{"compound": "interstitial Al in amorphous La2Hf2O7", "system": "q = +1, cell-to-cell mean", "method": "r2SCAN", "remark": "not checked against measurements; a learned potential made the glass; charge or spin leaves the guest in some cells; a lower path may be missing", "migration energy barrier to a distance of 10 Å, referenced to the lowest site [eV]": 2.54}
{"compound": "an extra Mg atom in amorphous WO3", "system": "charge +2, mean over cells", "method": "HSE06 on r2SCAN geometries", "remark": "not checked against measurements; a learned potential made the glass; a saddle is unconfirmed", "migration energy barrier to a distance of 10 Å, referenced to the lowest site [eV]": 2.00}
{"compound": "an extra Mo atom in amorphous ZrO2", "system": "charge 0, mean over cells", "method": "DD-PBE0 on r2SCAN geometries", "remark": "not checked against measurements; a learned potential made the glass; an electronic state is unsure", "migration energy barrier to a distance of 10 Å, referenced to the lowest site [eV]": 3.47}
{"compound": "interstitial Au in amorphous HfSiO4", "system": "q = +1, cell-to-cell mean", "method": "DD-PBE0 on r2SCAN geometries", "remark": "not checked against measurements; a learned potential made the glass; a lower path may be missing", "migration energy barrier to a distance of 10 Å, referenced to the lowest site [eV]": 1.31}
{"compound": "an extra Zn atom in amorphous SnO2", "system": "charge +2, mean over cells", "method": "HSE06 on r2SCAN geometries", "remark": "not checked against measurements; a learned potential made the glass; may be too low, as a lower state was found", "migration energy barrier to a distance of 10 Å, referenced to the lowest site [eV]": 2.45}
{"compound": "interstitial Rh in amorphous GeO2", "system": "q = 0, cell-to-cell mean", "method": "PBEsol on r2SCAN geometries", "remark": "not checked against measurements; a learned potential made the glass", "migration energy barrier to a distance of 10 Å, referenced to the lowest site [eV]": 1.79}
{"compound": "single La interstitial in silicon-rich amorphous SiN:H with 13% H content", "system": "q = +1, cell-to-cell mean", "method": "DD-PBE0 on r2SCAN geometries", "remark": "not checked against measurements; the glass is a bond-switching model", "migration energy barrier to a distance of 10 Å, referenced to the lowest site [eV]": 3.09}
{"compound": "interstitial La in amorphous CaMgSi2O6", "system": "q = +3, cell-to-cell mean", "method": "HSE06 on r2SCAN geometries", "remark": "not checked against measurements; a learned potential made the glass; a lower path may be missing", "migration energy barrier to a distance of 10 Å, referenced to the lowest site [eV]": 3.82}
{"compound": "Ti interstitial in carbon-doped oxide (SiCOH) with CH3:Si = 2:3", "system": "q = +1, cell-to-cell mean", "method": "DD-PBE0 on r2SCAN geometries", "remark": "not checked against measurements; the glass is a bond-switching model; an electronic state is unsure; a lower path may be missing", "migration energy barrier to a distance of 10 Å, referenced to the lowest site [eV]": 2.69}
{"compound": "interstitial Co solute atom in hydrogenated amorphous silicon carbonitride SiCN:H (21% H)", "system": "q = 0, cell-to-cell mean", "method": "PBEsol on r2SCAN geometries", "remark": "not checked against measurements; the glass is a bond-switching model; the guest binds to a flaw of the glass in some cells; charge or spin leaves the guest in some cells", "migration energy barrier to a distance of 10 Å, referenced to the lowest site [eV]": 2.90}
{"compound": "interstitial W in amorphous Si2N2O", "system": "q = 0, cell-to-cell mean", "method": "r2SCAN", "remark": "not checked against measurements; a learned potential made the glass; a lower path may be missing; the guest binds to a flaw of the glass in some cells", "migration energy barrier to a distance of 10 Å, referenced to the lowest site [eV]": 4.08}
{"compound": "an extra Ba atom in amorphous Si2N2O", "system": "charge 0, mean over cells", "method": "r2SCAN+rVV10 on r2SCAN geometries", "remark": "not checked against measurements; a learned potential made the glass; the guest binds to a flaw of the glass in some cells; a lower path may be missing", "migration energy barrier to a distance of 10 Å, referenced to the lowest site [eV]": 5.84}
{"compound": "extra Y atom in organosilicate glass (SiCOH) with CH2 as a quarter of its bridges", "system": "q = +1, cell-to-cell mean", "method": "DD-PBE0 on r2SCAN geometries", "remark": "not checked against measurements; the glass is a bond-switching model; a lower path may be missing", "migration energy barrier to a distance of 10 Å, referenced to the lowest site [eV]": 3.58}
{"compound": "interstitial Sb in amorphous BN with sp²-hybridized bonding", "system": "q = 0, cell-to-cell mean", "method": "DD-PBE0 on r2SCAN geometries", "remark": "not checked against measurements; the glass is a bond-switching model; the guest binds to a flaw of the glass in some cells; a lower path may be missing; the glass settles at the lowest site, which raises the barrier; may be too low, as a lower state was found", "migration energy barrier to a distance of 10 Å, referenced to the lowest site [eV]": 4.21}